Computed values

HSE06 run on H_i near the interface between amorphous Al2O3 and β-Ga2O3(-201), 0.2 Å into the β-Ga2O3 from interface 1, bonded to 1 O at charge +1, bonded to 3 Al at charge -1 (remark: one site in one model; one charge is only metastable; this method missed its lab check; includes rebonding) finished: mass-weighted displacement ΔQ between the charge states (+1/-1) = 5.4 amu^½ Å
HSE06 run on HfO2 (hafnium oxide) in Pca21, no. 29, nitrogen on the oxygen site (N_O), 4-coordinate O site, mean O–Hf bond length 2.18 Å, spin-only moments 0 μB (charge +5) and 1 μB (charge +4), charge +4 in a higher-lying local minimum (remark: it has rearranged away from the named sites; one charge is never the lowest (negative U); an unsure charge correction; a lower structure may be missing) finished: mass-weighted displacement ΔQ between the charge states (+5/+4) = 6.16 amu^½ Å, largest displacement of an atom between the charge states (+5/+4) = 0.32 Å
DD-r²SCAN run on bixbyite scandium oxide, fluorine on the oxygen site (F_O), spin-polarized, total moment 1 μB at charge state 0 and 0 μB at charge state -1 finished: mass-weighted displacement ΔQ between the charge states (0/-1) = 1.85 amu^½ Å, largest displacement of an atom between the charge states (0/-1) = 0.13 Å
r2SCAN run on ordered Hf0.5Zr0.5O2 in Pc, no. 7, lanthanum on the hafnium site (La_Hf), spin-polarized, total moment 3 μB at charge state +2 and 2 μB at charge state +1 (remark: the same atoms are lower as another defect; the spin is unsure; one charge would lose its carrier to a band) finished: mass-weighted displacement ΔQ between the charge states (+2/+1) = 2.36 amu^½ Å, largest displacement of an atom between the charge states (+2/+1) = 0.14 Å
HISS run on 4H-silicon carbide, complex formed by magnesium on the silicon site and a silicon antisite on the carbon site (Mg_Si–Si_C), C(k) and Si(k) sites, spin moment 1 μB in the +1 charge state and 0 μB in the 0 charge state, with the +1 state in a metastable geometry (remark: one charge is never the lowest (negative U)) finished: mass-weighted displacement ΔQ between the charge states (+1/0) = 3.24 amu^½ Å, largest displacement of an atom between the charge states (+1/0) = 0.46 Å
HSE06 run on alpha-alumina in R-3c, no. 167, complex formed by gallium on the aluminum site and an interstitial hydrogen atom (Ga_Al–H_i), spin-polarized, total moment 1 μB at charge state 0 and 0 μB at charge state -1 (remark: one charge is never the lowest (negative U)) finished: mass-weighted displacement ΔQ between the charge states (0/-1) = 2.89 amu^½ Å, largest displacement of an atom between the charge states (0/-1) = 0.27 Å
HSE06 run on extra O atom at an interstitial site near the amorphous HfO2/amorphous In3GaZn2O8 interface, at a depth of 5.1 Å in amorphous HfO2 from interface 1, bonded to 3 Hf + 1 O for q = +2 and to 3 Hf for q = -2 (remark: one site in one model; a metastable level; the defect moves or rebonds away from this site; this method missed its lab check; includes rebonding) finished: mass-weighted displacement ΔQ between the charge states (0/-1) = 8.2 amu^½ Å
DD-r²SCAN run on wurtzite AlN in P63mc, K on Al's site, net spin 0 μB at charge +2 and 1 μB at charge +1 (remark: the spin is unsure; may be a broken-symmetry spin state) finished: mass-weighted displacement ΔQ between the charge states (+2/+1) = 1.24 amu^½ Å, largest displacement of an atom between the charge states (+2/+1) = 0.10 Å
r2SCAN run on diamond cubic silicon in Fd-3m, no. 227, complex formed by carbon at a substitutional site and nitrogen at a substitutional site (C_Si–N_Si), spin-polarized, total moment 1 μB at charge state 0 and 0 μB at charge state -1 finished: mass-weighted displacement ΔQ between the charge states (0/-1) = 0.76 amu^½ Å, largest displacement of an atom between the charge states (0/-1) = 0.07 Å
HSE06 run on interstitial hydrogen close to the interface between SiO2 and GaN(1-100), 0.1 Å from interface 1 in a-SiO2, bonded to 1 O for q = +1 and to 1 Si for q = -1 (remark: one site in one model; its depth differs with its charge; this method missed its lab check; includes rebonding) finished: mass-weighted displacement ΔQ between the charge states (+1/-1) = 11.6 amu^½ Å
r2SCAN run on α-quartz silica, complex formed by carbon on the oxygen site and phosphorus on the silicon site (C_O–P_Si), total magnetic moment 1 μB for q = +2 and 2 μB for q = +1, metastable configuration at q = +1 (remark: one charge is never the lowest (negative U); it has rearranged away from the named sites; the pair isn't bound at some charges) finished: mass-weighted displacement ΔQ between the charge states (+2/+1) = 9.41 amu^½ Å, largest displacement of an atom between the charge states (+2/+1) = 0.69 Å
DD-r²SCAN run on wurtzite zinc oxide in P63mc, no. 186, complex formed by copper on the zinc site and an interstitial hydrogen atom (Cu_Zn–H_i), spin-polarized, total moment 1 μB at charge state +1 and 0 μB at charge state 0 finished: mass-weighted displacement ΔQ between the charge states (+1/0) = 2.88 amu^½ Å, largest displacement of an atom between the charge states (+1/0) = 0.28 Å
HISS run on A-type lanthanum oxide, nickel on the lanthanum site (Ni_La), spin-polarized, total moment 4 μB at charge state +1 and 3 μB at charge state 0 (remark: the same atoms are lower as another defect) finished: mass-weighted displacement ΔQ between the charge states (+1/0) = 3.62 amu^½ Å, largest displacement of an atom between the charge states (+1/0) = 0.24 Å
HISS run on h-BN in P63/mmc, N on B's site, net spin 0 μB at charge 0 and 1 μB at charge -1 (remark: the same atoms are lower as another defect) finished: mass-weighted displacement ΔQ between the charge states (0/-1) = 3.45 amu^½ Å, largest displacement of an atom between the charge states (0/-1) = 0.65 Å
HISS run on rutile titanium dioxide in P42/mnm, no. 136, palladium on the titanium site (Pd_Ti), spin-polarized, total moment 1 μB at charge state +1 and 0 μB at charge state 0 (remark: the same atoms are lower as another defect; depends on the cell's size) finished: mass-weighted displacement ΔQ between the charge states (+1/0) = 2.82 amu^½ Å, largest displacement of an atom between the charge states (+1/0) = 0.21 Å
DD-r²SCAN run on zinc-blende SiGe in F-43m, B on Si's site next to a vacancy of Si, an ordered alloy, net spin 1 μB at charge -2 and 0 μB at charge -3 (remark: the spin is unsure; the same atoms are lower as another defect; the pair isn't bound at some charges) finished: mass-weighted displacement ΔQ between the charge states (-2/-3) = 3.71 amu^½ Å, largest displacement of an atom between the charge states (-2/-3) = 0.22 Å